DFT results

Calculations on a F atom occupying an O lattice site in cubic Y2O3 [Ia-3, no. 206] (charge 0, spin 1/2, about C1 symmetry, nucleus: Y with 6 O at 2.24 to 2.37 Å, 3.72 Å from the atom with the most spin) with r2SCAN on HSE06 geometries (remark: hardly checked against measurements for such a metal; this charge is never the stable one; the orbital term is left out, and may be large; the isotropic part lacks core polarization) yield a ⁸⁹Y Fermi contact coupling a_iso of -18.4 MHz and an Y-89 axial HFCC b (A∥ = a_iso + 2b) of -2.85 MHz.